GGA-PBE run on rhombohedral BaLaSn2O6 (space group R32, rhombohedral), pressure: 3 GPa finished: change in volume = -2.261 %